Simulation summary

Pb2SSe in P4/mmm, +2.4% biaxial strain in the (001) plane, other dimensions held by DFT-PBE → energy relative to the unstrained cell 12.27 meV/atom, mean in-plane stress, positive in tension 2.711 GPa
rhombohedral BiO3Sc in #161, biaxially strained by -1.5% in the (0001) plane, cell otherwise fixed by DFT-PBE → energy relative to the unstrained cell 6.788 meV/atom, mean in-plane stress, positive in tension -5.415 GPa
trigonal HfS6Zr2 in #164, -1.5% (0001) biaxial strain by rev-vdW-DF2 → energy relative to the unstrained cell 5.706 meV/atom, mean in-plane stress, positive in tension -3.027 GPa
orthorhombic Ba2BiO6Ta in #25, +3% (100) biaxial strain by PET-OMAD-S (machine-learned potential) → energy relative to the unstrained cell 9.604 meV/atom, mean in-plane stress, positive in tension 2.868 GPa
In2GaAlN4 in I-4, +3% shear strain between [100] and [001] by SevenNet-0 (machine-learned potential) → energy relative to the unstrained cell 4.087 meV/atom, shear stress 3.249 GPa
rhombohedral NaNbO3 in #160, +0.8% strain applied along the [0001] axis by DFT-PBEsol → energy relative to the unstrained cell 0.367 meV/atom, uniaxial stress, positive in tension 1.322 GPa
NiZn5O6 in P3m1, +2% biaxial strain in the (0001) plane by CHGNet 0.3.0 (machine-learned potential) → energy relative to the unstrained cell 5.130 meV/atom, mean in-plane stress, positive in tension 3.172 GPa
Zr2Pd5Zn5 in Cm, +1.6% biaxial strain in the (001) plane, other dimensions held by PET-OMat-S (machine-learned potential) → energy relative to the unstrained cell 7.125 meV/atom, mean in-plane stress, positive in tension 4.154 GPa
rhombohedral CIn2Te in #160, +1% (0001) biaxial strain by MACE-MPA-0 (machine-learned potential) → energy relative to the unstrained cell 1.422 meV/atom, mean in-plane stress, positive in tension 0.892 GPa
CdI2-type Br2Mg, -0.5% (0001) biaxial strain by DFT (LDA) → energy relative to the unstrained cell 0.293 meV/atom, mean in-plane stress, positive in tension -0.381 GPa
CdZn3SSe3 in R3m, +2% uniaxial strain along [1-100] by SevenNet-l3i5 (machine-learned potential) → energy relative to the unstrained cell 1.611 meV/atom, uniaxial stress, positive in tension 1.095 GPa
monoclinic GeO4Si in #5, biaxially strained by +4.5% in the (001) plane, cell otherwise fixed by SevenNet-l3i5 (machine-learned potential) → energy relative to the unstrained cell 15.03 meV/atom, mean in-plane stress, positive in tension 3.219 GPa
AgAu2Sn in Pmm2, +2.4% uniaxial strain along [010] by PET-OMat-S (machine-learned potential) → energy relative to the unstrained cell 1.732 meV/atom, uniaxial stress, positive in tension 0.719 GPa
orthorhombic HfO4Zr in #50, -1% (100) biaxial strain by PET-OMAD-S (machine-learned potential) → energy relative to the unstrained cell 2.773 meV/atom, mean in-plane stress, positive in tension -4.161 GPa
monoclinic O2Zr, +1.2% strain applied along the [100] axis by DFT-PBEsol → energy relative to the unstrained cell 0.971 meV/atom, uniaxial stress, positive in tension 2.521 GPa
CdI2-type Se2Sn, +1.5% strain applied along the [1-100] axis by r2SCAN+rVV10 → energy relative to the unstrained cell 1.735 meV/atom, uniaxial stress, positive in tension 1.447 GPa
TaMo3S8 in Imm2, +1% uniaxial strain along [001], other dimensions held by PBE+D3(BJ) → energy relative to the unstrained cell 1.031 meV/atom, uniaxial stress, positive in tension 2.136 GPa
orthorhombic SSeSn2 in #25, ε = +1.5% along [001], all other strain components zero by SevenNet-0 (machine-learned potential) → energy relative to the unstrained cell 0.725 meV/atom, uniaxial stress, positive in tension 0.536 GPa
cubic Cl6CsKTe in #216, +1.5% (111) biaxial strain by PET-MAD-S 1.6 (machine-learned potential) → energy relative to the unstrained cell 1.017 meV/atom, mean in-plane stress, positive in tension 0.344 GPa
InGaAl2N4 in Cm, +2.4% uniaxial strain along [010], other dimensions held by SevenNet-l3i5 (machine-learned potential) → energy relative to the unstrained cell 6.189 meV/atom, uniaxial stress, positive in tension 6.697 GPa
orthorhombic CoNi3 in #65, -1% (001) biaxial strain by MACE-MPA-0 (machine-learned potential) → energy relative to the unstrained cell 2.973 meV/atom, mean in-plane stress, positive in tension -4.410 GPa
Li7NbO6 in R3, +3% biaxial strain in the (10-10) plane by PET-OMAD-S (machine-learned potential) → energy relative to the unstrained cell 8.941 meV/atom, mean in-plane stress, positive in tension 5.022 GPa
tetragonal Mo3P in #121, -2.25% strain applied along the [001] axis by r2SCAN+D3(BJ)-ATM (remark: doubtful: it includes the strain energy of another functional's geometry) → energy relative to the unstrained cell 8.849 meV/atom
SrPbCl4 in R-3m, +4.5% uniaxial strain along [11-20] by PET-MAD-S 1.6 (machine-learned potential) → energy relative to the unstrained cell 5.253 meV/atom, uniaxial stress, positive in tension 1.318 GPa
hexagonal MoRu6Ti in #187, biaxially strained by +1.6% in the (11-20) plane, cell otherwise fixed by PET-MAD-S 1.6 (machine-learned potential) → energy relative to the unstrained cell 11.43 meV/atom, mean in-plane stress, positive in tension 7.936 GPa
monoclinic Al2AsP in #8, -0.5% strain applied along the [100] axis by DFT-PBEsol → energy relative to the unstrained cell 0.224 meV/atom, uniaxial stress, positive in tension -0.651 GPa
rhombohedral Ge7Si3 in #160, +3% (0001) biaxial strain by DFT-PBEsol (remark: doubtful) → energy relative to the unstrained cell 20.27 meV/atom
S2W, freestanding sheet, +2% in-plane uniaxial strain perpendicular to the shortest lattice vector by DFT-PBEsol → energy relative to the unstrained cell 4.926 meV/atom, uniaxial stress, positive in tension 2.796 N/m
rhombohedral C5Nb4V in #166, +2% (11-20) biaxial strain by MACE-MPA-0 (machine-learned potential) → energy relative to the unstrained cell 15.32 meV/atom, mean in-plane stress, positive in tension 10.86 GPa
wurtzite TeZn in #186, -2% strain applied along the [0001] axis by DFT-PBE → energy relative to the unstrained cell 2.625 meV/atom, uniaxial stress, positive in tension -1.386 GPa
orthorhombic O3SnSr in #74, -1.5% (001) biaxial strain by DFT-PBEsol → energy relative to the unstrained cell 5.549 meV/atom, mean in-plane stress, positive in tension -4.301 GPa
rhombohedral AlGaO3 in #146, +0.75% (0001) biaxial strain by PET-OMat-S (machine-learned potential) → energy relative to the unstrained cell 1.601 meV/atom, mean in-plane stress, positive in tension 3.486 GPa